Computed values

Sr(IO3)2 (P-1) by r2SCAN+SOC → VB spin splitting 0.00 meV, valence-band linear Rashba/Dresselhaus spin-splitting coefficient 0.00 eV Å, conduction-band spin splitting 0.00 meV, linear spin-splitting coefficient of the conduction band 0.00 eV Å